Simulation summary

Within r²SCAN+rVV10, Mo(CO)6 adsorbed on a full inhibitor layer of aniline (bound by aniline → C6H6N* + ½ H2; 2.7 per nm²), less one molecule per cell, on pristine W(110) (1.48 nm² supercell) (remark: not checked against measurements) is found to have a molecular adsorption energy, E(surface + molecule) − E(surface) − E(molecule) of -0.60 eV.
MoOCl4 adsorbed on (0001) facet of hexagonal La₂O₃ bearing 10.0 hydroxyl (OH) groups per square nanometer (1.20 nm² supercell) was studied in ωB97M-V//r²SCAN+rVV10 (remark: not checked against measurements; includes a surface proton's move; the adsorbed molecule has a nearly broken bond; the slab has a lower form; the surface has many forms, and lower ones may exist), where its molecular adsorption energy, E(surface + molecule) − E(surface) − E(molecule) equals -3.51 eV.
(cyclopentadienyl)tris(dimethylamido)zirconium adsorbed on a full inhibitor layer of aniline (bound by aniline + OH* → C6H6N* + H2O; 4.2 per nm²) on non-crystalline HfO₂ with 6.7 surface OH groups per square nanometer (1.19 nm² supercell) was studied in r²SCAN+rVV10 (remark: not checked against measurements; one patch of a glass that a learned potential made), where its molecular adsorption energy, E(surface + molecule) − E(surface) − E(molecule) equals -0.74 eV.
Within rev-vdW-DF2//r²SCAN+rVV10, trimethylgallium adsorbed on a full inhibitor layer of aniline (bound by aniline → C6H6N* + ½ H2; 4.5 per nm²) on clean (100)-oriented TiN surface (1.78 nm² supercell) (remark: not checked against measurements) is found to have a molecular adsorption energy, E(surface + molecule) − E(surface) − E(molecule) of -0.38 eV.
Within optB88-vdW//r²SCAN+rVV10, (cyclopentadienyl)tris(dimethylamido)hafnium adsorbed on a full inhibitor layer of butanoic acid (bound by nPrCOOH + NH2* → C4H7O2* + NH3; 4.3 per nm²), less one molecule per cell, on a-Si₃N₄ with 4.3 NH₂/nm² and 4.3 NH/nm² (1.16 nm² supercell) (remark: not checked against measurements; one patch of a glass that a learned potential made; the slab has a lower form) is found to have a molecular adsorption energy, E(surface + molecule) − E(surface) − E(molecule) of -1.13 eV.
Bis(1-dimethylamino-2-propoxo)nickel adsorbed on non-crystalline SiO₂ with 4.1 surface OH groups per square nanometer (1.45 nm² supercell) was studied in rev-vdW-DF2//r²SCAN+rVV10 (remark: not checked against measurements; one patch of a glass that a learned potential made; the slab has a lower form), where its molecular adsorption energy, E(surface + molecule) − E(surface) − E(molecule) equals -1.84 eV.
Within RPBE//r²SCAN+rVV10, H2O adsorbed on a full inhibitor layer of diethyl sulfide (bound by Et2S → C4H9S* + ½ H2; 2.7 per nm²) on pristine Cu(111) (1.48 nm² supercell) (remark: r2SCAN+rVV10 missed its lab check on layers' densities and losses) is found to have a molecular adsorption energy, E(surface + molecule) − E(surface) − E(molecule) of 0.02 eV.
(1-ethyl-1,4-cyclohexadiene)(ethylbenzene)ruthenium adsorbed on Si(100)-(2×1):Cl with one Cl per dimer atom (1.18 nm² supercell) was studied in HSE06-D3(BJ)//r²SCAN+rVV10 (remark: not checked against measurements; an electron probably moves on adsorption; crowded by its periodic images; its electronic state is in doubt), where its molecular adsorption energy, E(surface + molecule) − E(surface) − E(molecule) equals -0.74 eV.